First-principles data

Crystal & Space group & Theory & Result \\
\hline
monoclinic sodium trihydrogen selenite & P2$_1$/c & DFT (r2SCAN) & mean Bader basin volume (Na) 8.5 Å³; mean Bader basin volume (H) 1.3 Å³; mean Bader basin volume (Se) 15.3 Å³; mean Bader basin volume (O) 16.7 Å³ \\
Rb2PbS2 & P21/c & r2SCAN+rVV10 shifted to the HSE06 gap & theoretical onset above band gap 0.48 eV; onset of direct absorption at 10 per μm 3.15 eV; direct absorption at 589 nm 0.00 per μm; efficiency of an ideal solar cell 0.5 μm thick by direct absorption 8.4 % \\
monoclinic MgCrF$_4$ & C2/c & r2SCAN+U & electrons per atom (filled shells, Cr 3d) 4.3; band centre from the valence band top (filled shells, Cr 3d) -1.24 eV; electrons per atom (filled shells, F 2p) 5.8; band centre from the valence band top (filled shells, F 2p) -5.66 eV \\
hexagonal CaNi$_4$Cu & P-6m2 & DFT (r2SCAN) & mean interband ε2 from 800 to 2500 nm 39 \\
half-Heusler NbCoGe & - & DFT (r2SCAN) & electron density of states mass 3.7 m_e; effective density of conduction states at 300 K 1.8e+20 per cm³; distance to the next conduction band 0.00 eV; hole mass 1.0 m_e; hole density of states mass 6.3 m_e; effective density of valence states at 300 K 3.9e+20 per cm³ \\
trigonal BaCa$_2$O$_3$ & P-3m1 & DFT (r2SCAN) & hole mass (in the ab plane) 1.7 m_e; hole mass (along c) 1.4 m_e \\
tetragonal YFeCoP$_2$ & I-4m2 & DFT (r2SCAN) & mean Bader charge (Y) 1.72 e; mean Bader charge (Fe) 0.17 e; mean Bader charge (Co) -0.08 e; mean Bader charge (P) -0.90 e \\
orthorhombic ZrCrSi$_2$ & Pbam & DFT (r2SCAN) & shear modulus 112 GPa; Young's modulus 264 GPa; Poisson ratio 0.18; density 5.47 g/cm³; hydrostatic bulk modulus 134 GPa; universal anisotropy index 0.06 \\